{"formula": "VCu2Pd", "sg": "I4/mmm", "xc": "r2SCAN meta-GGA", "atomic volume [Å^3/atom]": 12.7}
{"formula": "TaSi", "sg": "I41/amd", "case": "in the TaAl lattice", "xc": "optB88-vdW", "density of states within about 0.2 eV of the Fermi energy [states/eV per atom]": 0.754, "mean Fermi speed [10⁵ m/s]": 4.348}